- La on Si's site near the interface of nitrided SiO2 on the polar faces of 4H-SiC, 2.9 Å into the 4H-SiC from interface 1, the Si face, (0001), of 4H-SiC against nitrided SiO2: r²SCAN (remark: one site in one model) transition level above valence band of 4H-SiC (0/-1) 0.83 eV